First-principles data

| crystal | space group | system | method | remark | local p-channel spin population (PAW-sphere projection) [electrons] |
|---|---|---|---|---|---|
| BN | F-43m | C on N's site next to S on N's site, charge +1, spin 1/2, about Cs symmetry, nucleus: N with 4 B at 1.55 to 1.58 Å, 2.56 Å from the atom with the most spin | HSE06 | - | 0.049 |
| corundum (alumina) | - | Si-O pair (Si_Al–O_i), charge 0, spin 1/2, about C1 symmetry, nucleus: O with 3 Al at 1.85 to 2.16 Å and 2 O at 1.89 to 2.08 Å, part of the defect and with the most spin | HSE06 | this charge is never the stable one | 0.431 |
| monoclinic hafnium oxide | P21/c | Ba-S pair (Ba_Hf–S_O), charge +1, spin 1/2, on the O site with 3 Hf at a mean 2.08 Å, about C1 symmetry, nucleus: O with 4 Hf at 2.12 to 2.29 Å and 1 O at 2.44 Å, 2.78 Å from the atom with the most spin | HSE06 | this charge is never the stable one | 0.009 |
| MgO | Fm-3m | Ga on Mg's site next to a vacancy of Mg, charge +1, spin 1, about C2v symmetry, nucleus: O with 5 Mg at 2.14 to 2.23 Å, with the most spin, mean of 2 alike | HSE06 | - | 0.635 |
| wurtzite aluminum nitride | - | Os substituting for Al, charge 0, spin 1/2, about Cs symmetry, nucleus: N with 3 Al at 1.85 to 1.88 Å and 1 Os at 2.04 Å, 2.04 Å from the atom with the most spin, mean of 2 alike | HSE06 | - | 0.036 |
| beta-Si3N4 | P63/m | Al on Si's site next to Hf on Si's site, charge 0, spin 1/2, about Cs symmetry, nucleus: N with 1 Si at 1.72 Å, 1 Al at 1.86 Å and 1 Hf at 2.02 Å, with the most spin | HSE06 | - | 0.456 |
| quartz (silica) | P3221 | Hf-Hf pair (Hf_Si–Hf_Si), charge -1, spin 1/2, about C1 symmetry, nucleus: O with 2 Si at 1.61 to 1.62 Å, 3.57 Å from the atom with the most spin | HSE06 | - | 0.005 |
| ordered Hf0.5Zr0.5O2 | Pc | Co substituting for Hf, polar orthorhombic phase, Hf and Zr in alternate (001) planes, charge -3, spin 1, about C1 symmetry, nucleus: O with 1 Zr at 2.01 Å, 1 Hf at 2.04 Å and 1 Co at 2.07 Å, 2.07 Å from the atom with the most spin | HSE06 | - | 0.006 |